Calculated properties

Within HSE, TiHfCaBaO6 (F-43m, cubic) is found to have a calculated band gap of 3.99 eV. Within HSE06@PBE, SnHfO4 (P-421m) (+3% uniaxial strain along [110]) is found to have a calculated band gap of 4.25 eV. Al2MgSiO6 (P-6m2, hexagonal) (at a pressure of 3 GPa) was studied in HSE06@PBE, where its calculated band gap equals 3.32 eV. Pb2CoMnLa2 (P-4m2, tetragonal) was studied in r²SCAN, where its calculated band gap equals 0.00 eV. GeZrO4 (P-4m2, tetragonal) (constrained to the HfZrO4 lattice) was studied in HSE03, where its calculated band gap equals 1.12 eV. Within revPBE+D3(BJ), 1T-tin diselenide (remark: doubtful: the gap is so narrow that the bands may be crossed or inverted) is found to have a calculated band gap of 0.12 eV. In the lab, it shows a band gap of 1.02 eV. Ni2LuSi2 (I4/mmm, tetragonal) (-1% (001) biaxial strain) was studied in GGA-PBEsol, where its calculated band gap equals 0.00 eV. Zr2SrBaO6 (P4/mmm, tetragonal) was studied in r²SCAN, where its calculated band gap equals 3.82 eV.